DFT results

ordered In0.5Al0.5N (space group P3m1, no. 156), In_Al^×, 36-site supercell, all Δμ = 0 relative to the elemental phases
functional: PBEsol
energy of formation: 2.5 eV

MoSeTe (space group P3m1, no. 156), V_Te^× (site 1 of 4), 36-site supercell, all Δμ = 0 relative to the elemental phases
functional: optB88-vdW
remark: doubtful: it includes the strain energy of another functional's geometry
energy of formation: 2.1 eV

ordered W0.5Mo0.5Se2 (space group P-6m2, no. 187), V_Se^× (next to 3 W), +0.75% biaxial (0001) strain, 24-atom supercell, elemental reference states
functional: r2SCAN+rVV10
remark: doubtful: it includes the strain energy of another functional's geometry
energy of formation: 3.2 eV

Be4CuCd (space group F-43m, no. 216), V_Cu^×, 24-site supercell, all Δμ = 0 relative to the elemental phases
functional: PET-MAD-S 1.6 (machine-learned potential)
energy of formation: 1.0 eV

ordered Hf0.25Zr0.75O2 (space group Pmm2, no. 25), Hf_Zr^× (site 2 of 2), 24-site supercell, all Δμ = 0 relative to the elemental phases
functional: PET-OMat-S (machine-learned potential)
energy of formation: -0.3 eV

θ-alumina (space group C2/m, no. 12), V_Al^× (6-fold site), oxygen-rich, 30 atoms/cell
functional: PBE+D3(BJ)
remark: doubtful: it includes the strain energy of another functional's geometry
energy of formation: 4.9 eV

MgAl2 (space group Fd-3m), neutral Mg vacancy, 48-atom cell, Mg-rich
functional: PBEsol
energy of formation: 1.4 eV

TiSi2O6 (space group C222, no. 21), V_O^× (next to 2 Si), 36-site supercell, all Δμ = 0 relative to the elemental phases
functional: PBE
remark: doubtful
energy of formation: 5.4 eV

RhCuAl2 (space group P4/mmm, no. 123), V_Al^×, 32-site supercell, all Δμ = 0 relative to the elemental phases
functional: rSCAN
remark: doubtful: it includes the strain energy of another functional's geometry
energy of formation: 1.9 eV

Th2Ga (space group I4/mcm, no. 140), V_Th^×, thorium-rich, 24 atoms/cell
functional: r2SCAN+D3(BJ)-ATM+SOC
remark: doubtful: it includes the strain energy of another functional's geometry
energy of formation: 3.3 eV

ordered Zr0.5Ti0.5SeTe (space group P2/m, no. 10), Zr_Ti^×, 24-atom supercell, -0.8% in-plane biaxial strain, (001)-oriented in the ordered crystal's frame, pure-element reservoirs
functional: PBE+D3(BJ)
energy of formation: -0.5 eV

ordered Sn0.5Ge0.25Si0.25O2 (space group I-4, no. 82), V_O^× (next to 1 Ge), 24-site supercell, all Δμ = 0 relative to the elemental phases
functional: PBE
energy of formation: 3.2 eV